Formula, Symmetry, Case, Theory, Result
cubic Co6NiPt, #225, "double counting: fixed, bands: pbesol, kelvin: 600", "PBEsol+DMFT at 600 K with a fixed double counting, paramagnetic", "paramagnet's gap by DMFT 0.0 eV; mass enhancement by DMFT 2.50; electronic heat capacity coefficient γ by DMFT, per formula unit 143.0 mJ/(mol K²); paramagnet's largest lasting local moment along one axis by DMFT 0.90 μB; largest instantaneous local moment along one axis by DMFT 1.67 μB"
orthorhombic NiAlS2, #24, "double counting: fixed, bands: pbesol, kelvin: 600", "PBEsol+DMFT at 600 K with a fixed double counting, paramagnetic", paramagnet's gap by DMFT 1.8 eV; paramagnet's largest lasting local moment along one axis by DMFT 0.93 μB; largest instantaneous local moment along one axis by DMFT 1.04 μB
hexagonal Ni2VSi, #194, "double counting: fixed, bands: r2scan, kelvin: 600", "r2SCAN+DMFT at 600 K with a fixed double counting, paramagnetic", "paramagnet's gap by DMFT 0.0 eV; mass enhancement by DMFT 1.34; electronic heat capacity coefficient γ by DMFT, per formula unit 10.7 mJ/(mol K²); paramagnet's largest lasting local moment along one axis by DMFT 0.35 μB; largest instantaneous local moment along one axis by DMFT 1.93 μB"
NbCr2P2, P-3, "double counting: fixed, bands: r2scan, kelvin: 600", "r2SCAN+DMFT at 600 K with a fixed double counting, paramagnetic", paramagnet's gap by DMFT 0.0 eV; paramagnet's largest lasting local moment along one axis by DMFT 1.09 μB; largest instantaneous local moment along one axis by DMFT 2.34 μB
Mg3Ni3Rh8Ga2, Pm-3m, "u: 1.0, j: 0.1, double counting: fixed, kelvin: 600", "PBEsol+DMFT at 600 K with U = 1 eV, J = 0.1 eV and a fixed double counting, paramagnetic", "paramagnet's gap by DMFT 0.0 eV; mass enhancement by DMFT 1.10; electronic heat capacity coefficient γ by DMFT, per formula unit 54.9 mJ/(mol K²); paramagnet's largest lasting local moment along one axis by DMFT 0.20 μB; largest instantaneous local moment along one axis by DMFT 1.11 μB"
MgPd6Ga8, R-3, -, "PBEsol+DMFT at 600 K with a fixed double counting, paramagnetic", "paramagnet's gap by DMFT 0.0 eV; mass enhancement by DMFT 1.01; electronic heat capacity coefficient γ by DMFT, per formula unit 10.4 mJ/(mol K²); largest instantaneous local moment along one axis by DMFT 0.71 μB; paramagnet's largest lasting local moment along one axis by DMFT 0.01 μB"
rhombohedral Li6Ni2CuN3, #148, "double counting: fixed, bands: r2scan, kelvin: 600", "r2SCAN+DMFT at 600 K with a fixed double counting, paramagnetic", paramagnet's gap by DMFT 0.0 eV; paramagnet's largest lasting local moment along one axis by DMFT 0.45 μB
monoclinic CrHfTe4, #10, -, "r2SCAN+DMFT at 600 K with a fixed double counting, paramagnetic", paramagnet's gap by DMFT 0.0 eV; largest instantaneous local moment along one axis by DMFT 3.42 μB; paramagnet's largest lasting local moment along one axis by DMFT 3.17 μB
hexagonal ScCo3B2, #191, "double counting: fixed, kelvin: 600", "r2SCAN+DMFT at 600 K with a fixed double counting, paramagnetic", paramagnet's gap by DMFT 0.0 eV; mass enhancement by DMFT 1.29
Nb12VO12, Im-3m, "double counting: following, bands: pbesol, kelvin: 600", "PBEsol+DMFT at 600 K, paramagnetic", "paramagnet's gap by DMFT 0.0 eV; mass enhancement by DMFT 1.13; electronic heat capacity coefficient γ by DMFT, per formula unit 31.3 mJ/(mol K²); lasting local moment by DMFT 0.10 μB; instantaneous local moment by DMFT 1.66 μB"
orthorhombic Fe3Al2B2, #65, -, "r2SCAN+DMFT at 600 K with a fixed double counting, paramagnetic", paramagnet's gap by DMFT 0.0 eV; largest instantaneous local moment along one axis by DMFT 1.75 μB; paramagnet's largest lasting local moment along one axis by DMFT 0.58 μB
CaRu2Ge2, I4/mmm, -, "r2SCAN+DMFT at 600 K with a fixed double counting, paramagnetic", "paramagnet's gap by DMFT 0.0 eV; mass enhancement by DMFT 1.11; electronic heat capacity coefficient γ by DMFT, per formula unit 4.2 mJ/(mol K²); largest instantaneous local moment along one axis by DMFT 1.43 μB; paramagnet's largest lasting local moment along one axis by DMFT 0.05 μB"